## interstitial molecular O2 in amorphous In-Ga-Zn-O with In:Ga:Zn of 3:1:2, charge -2, as a peroxide ion, with O bonded to Ga at 2.01 Å, In at 2.27 Å, and O bonded to Ga at 2.01 Å, In at 2.42 Å
r²SCAN results
remark: a learned potential made the glass; in a larger cell the conduction band may take its electrons
O–O bond distance: 1.473 Å
highest harmonic LVM wavenumber of the defect in a rigid host: 894 cm^-1
⟨q_Bader⟩ of those O atoms: -0.71 e

## InGaZnO4 with an amorphous structure, In atom (bonded to 5 O at 2.06 to 2.22 Å), non-defective cell, melt-quench realization 2
r²SCAN results
remark: such values missed their lab check, which had only other elements; a learned potential made the glass
QCC C_Q for In-115: -164 MHz
η (EFG): 0.72

## amorphous indium gallium zinc oxide with an atomic ratio of In:Ga:Zn = 5:1:3, In atom (bonded to 5 O at 2.02 to 2.21 Å), non-defective cell, melt-quench realization 2
r²SCAN results
remark: such values missed their lab check, which had only other elements; a learned potential made the glass; the sign means little, as η is near 1
QCC C_Q for In-115: -177 MHz
η (EFG): 0.97

## Zn/Ti co-doped zinc-blende AlN (16.7% Zn and 16.7% Ti, as fractions of cation sites), unstressed, disorder represented by a single Al32Zn8Ti8N48 quasirandom cell
PBEsol results
remark: not checked against measurements
lattice parameter a: 4.439 Å

## clean (0001) facet of Ru, (1-ethyl-1,4-cyclohexadiene)(ethylbenzene)ruthenium adsorbed on a full inhibitor layer of butylphosphonic acid (bound by BuPO3H2 → PC4H10O3* + ½ H2; 5.7 per nm²), lateral cell area 1.57 nm², under 10 Pa of gas
transition-state theory on r2SCAN+rVV10 results
remark: not checked against measurements; crowded by its periodic images; the reference layer relaxed to a lower form; with estimated vibrations
log10(equilibrium coverage) of the molecularly adsorbed species at 250 °C, as a fraction of sites and with reactions neglected: -8.9

## model native oxide of Cu: Cu2O(100), bridging OH coverage 5.6 per nm², tricarbonyl(trimethylenemethane)ruthenium adsorbed on a full inhibitor layer of 3-hexyne (bound by hexyne + H* → C6H11*; 2.8 per nm²), less one molecule per cell,, A = 1.43 nm² per cell
HSE06-D3(BJ)//r2SCAN+rVV10 results
remark: not checked against measurements
ΔE_ads for the molecularly adsorbed state (negative = stable): -0.90 eV

## initially clean Si(100)-p(2×2) (asymmetric dimers) with 3.4 F/nm² added, recoil ejection of SiF from the surface, center-of-mass impulse on SiF along the outward normal, with its Si atom 1.52 Å below the highest atom and 3 Si-Si bonds to the substrate, cell area 1.18 nm², T = 0 K
RPBE on r2SCAN geometries results
remark: the same calculation in r2SCAN missed its lab check on differences between elements' cohesive energies
energy cost of removing a neutral SiF group with both fragment and surface held rigid: 5.45 eV

## beta-Si3N4, Rh interstitial defect (Rh_i), lowest-energy structure taken separately for each charge
r²SCAN results
remark: not checked against measurements
lowest eigenvalue of the elastic dipole tensor in charge state -1, with the Fermi level at the VBM (positive for lattice expansion): -0.4 eV
second-largest principal value of the elastic dipole tensor P_ij at q = -1 with the Fermi level at the valence band edge (positive sign for expansion): 1.8 eV
highest elastic dipole principal value for the defect with charge -1, Fermi level at the top of the valence band (expansion positive): 13.5 eV